DFT results

At the rev-vdW-DF2 level, the reaction Ir(hfac)(CO)2* → Ir(CO)2* + hfac* on Ir(111) (hfac: hexafluoroacetylacetonate) (remark: DFT didn't follow the whole path) shows a Ir-O distance in the transition state (breaking bond) of 2.31 Å, a magnitude of the transition state's imaginary frequency (rigid slab) of 73 cm-1, a net Bader charge on the adsorbate in the transition state of -0.76 e and a zero-point correction to the forward barrier of -0.02 eV.